TM predicts that NaCl-type magnesium selenide has a calculated largest energy gap near the Fermi level of 2.030 eV and a calculated gap between the highest occupied and lowest unoccupied levels of 2.030 eV. When MgSe (zincblende, F-43m) is measured, the band gap is 4.0 eV.
r2SCAN predicts that KInS2 (#33) has an a of 6.537 angstrom, a cell length b of 10.70 angstrom, a lattice parameter c of 6.539 angstrom, a D_calc of 3.168 g cm⁻³, a mean NN distance of 2.622 angstrom and an average distance from In to its 4 nearest neighbors of 2.479 angstrom.
HISS gives the (010) surface of Ni3AgSn3 (Cm) (10.2 Å film) a calculated energy band gap of 0.0 eV.
DD-r2SCANH gives Ga4P2AsSb (#17) a calculated largest energy gap near the Fermi level of 1.321 eV and a calculated gap between the highest occupied and lowest unoccupied levels of 1.321 eV.
r2SCAN+rVV10 predicts that Cu2Bi2O2SSe (#99) has a hole effective mass (harmonic mean over directions) of 0.645 mₑ.
AM05 predicts that the (11-20) surface of NiAgF2 (R-3m) (5.8 Å film) (remark: doubtful) has a density of states N(E) averaged over approximately E_F ± 0.2 eV of 0.535 states/eV per atom and a spin polarization near the Fermi level of -62.20 %.
HSE06 gives YLuZn2P2O2 (#10) (remark: doubtful: it includes the strain energy of another functional's geometry) an energy relative to the composition-weighted average of LuZnPO and YZnPO in their R-3m forms of 0.261 meV/atom.
PBEsol gives a neutral V vacancy (8-fold site) in V5P3 (P63/mcm) (32-atom cell) a density of states N(E) averaged over approximately E_F ± 0.4 eV of 0.917 states/eV per atom.
HSE06 gives the (0 1 0) face of BaSr4Ca8 (#12) (8.5 Å thin film) a calculated energy band gap of 0.0 eV.
r2SCAN+SOC gives Zn_Al (next to 6 Al, 3 Hf and 3 Nb) in Hf3NbAl2C2 (#156) (on 1 of 8 sublattice sites) a substitution energy E_sub of 0.8 eV.
r2SCAN gives the (1 0 1) face of Ag3Cu7 (#123) (11.2 Å thin film) (remark: doubtful) a density of states N(E) averaged over approximately E_F ± 0.2 eV of 0.261 states/eV per atom.
PBEsol+D3 gives Pb_La in MgLa2GeO6 (#148) (on 1 of 6 sublattice sites) (remark: doubtful: it includes the strain energy of another functional's geometry) a substitution energy E_sub of 7.3 eV.
PBEsol predicts that YLuCl2F4 (#139) has a calculated energy band gap of 5.6 eV.
LDA predicts that the (100) surface of Sr4Bi2O (I4mm) (5.0 Å film) has an ionization potential (IP) of 2.1 eV.
HSE06 predicts that Ti substituting for Ga in ScGa2AlN4 (Cmmm) (1 in 8) (remark: doubtful: a hybrid seldom loses a moment, so this one has probably kept a false state from its start) has a calculated largest energy gap near the Fermi level of 2.293 eV, a calculated gap between the highest occupied and lowest unoccupied levels of 0.000 eV, a total magnetization of the cell of 0.000 Bohr magnetons and a maximum local spin moment of 0.000 Bohr magnetons.
PBEsol gives Fe11Si5 (#221) a density of states N(E) averaged over approximately E_F ± 0.4 eV of 0.775 states/eV per atom, a spin polarization near the Fermi level of 39.89 % and a maximum local spin moment of 2.561 Bohr magnetons.
HSEsol gives Sr4Ni4Sn2Si3Ge3 (#8) a calculated energy band gap of 0.0 eV.
r2SCAN+rVV10 predicts that the (10-10) surface of PdNiGe (P-62m) (21.5 Å film) (remark: doubtful: it includes the strain energy of another functional's geometry) has a surface energy per unit area of 1.9 J m⁻².
LDA gives an atomically thin sheet of CuV2F12 (#2) (2 monolayers) a maximum local spin moment of 0.659 Bohr magnetons.
HSE06 predicts that the (1 1 0) face of Zr5Zn (#123) (6.7 Å thin film) (remark: doubtful: it includes the strain energy of another functional's geometry) has a surface energy per unit area of 1.6 J m⁻².
LDA predicts that Fe_Mo (site 1 of 2) in Mo2SnS6 (#156) (on 1 of 8 sublattice sites) (remark: doubtful: the moment doesn't fit the electron count, so bands are partly filled on this k-mesh) has a total magnetization of the cell of 2.125 Bohr magnetons and a maximum local spin moment of 1.936 Bohr magnetons.
r2SCAN gives neutral Ge_Au (4-fold site) in Ba2Au3Ga4Ge (#115) (cell size N_atoms = 30) a mean outward displacement of first-shell atoms from the defect site of 0.021 angstrom and a maximum atomic displacement in the host lattice of 0.064 angstrom.
PBEsol+DMFT predicts that V2Au3 (P4/nmm) has a maximum long-time d-shell magnetic moment in the paramagnetic phase of 2.145 Bohr magnetons and a largest instantaneous d-shell moment m_inst of 2.706 Bohr magnetons.
PBEsol gives In_Ge in Ti4GeN2 (#63) (on 1 of 6 sublattice sites) a substitution energy E_sub of 1.8 eV.